MoWPt4Si6 in Pm / HSE06 / theoretical band gap: 0.0 eV
LaTaN2O in Pbcm / HSE06 / theoretical band gap: 2.3 eV; vs measured: LaTaN2O (perovskite): optical gap = 2.0 eV (powder, from absorption onset wavelength, diffuse reflectance)
Zr2GaC in R3m / PBEsol / theoretical band gap: 0.0 eV
Au2InSn, (100) film, about 8 Å thick ({11-20} on the underlying hexagonal axes), with Bi for the outermost In / PBEsol / theoretical band gap: 0.0 eV
La2AuGe in P4/mmm / HSE06 / theoretical band gap: 0.0 eV
HfNb2Si2, (100) film, about 10 Å thick (on the ordered crystal's own axes), with Ta for the outermost Nb / r²SCAN / theoretical band gap: 0.0 eV
Ga2BN3 in Imm2, (100) slab, 5.9 Å film / HLE17 / theoretical band gap: 2.4 eV
Ti2WMoC4 in R3m / HSE06 / theoretical band gap: 0.0 eV
TiNb2Ru3 in P-3m1, (10-10) slab, 15.2 Å film / vdW-DF3-opt2 / theoretical band gap: 0.0 eV
ScNi2Al2 in P4/nmm / HSE12s / theoretical band gap: 0.0 eV
Hf5SSe8Te in Cm, sheet, 1 layer / vdW-DF2 / theoretical band gap: 0.6 eV
SrPdAuSi2 in I-4m2, (100) slab, 4.3 Å film / PBEsol / theoretical band gap: 0.0 eV
Ta2NbGe2 in P4/mbm, (100) slab, 10.2 Å film / PBEsol+DMFT / theoretical band gap: 0.0 eV
Nb4VRu in P4/mmm, (110) surface, 11.2 Å film / HSE06 / theoretical band gap: 0.0 eV
VSnS4 in P21/c, (001) surface, 12.4 Å film / HSE12 / theoretical band gap: 0.0 eV
Na2PtI6 in R-3, two-dimensional crystal, 2 layers / HSE06+D3(BJ) / theoretical band gap: 2.0 eV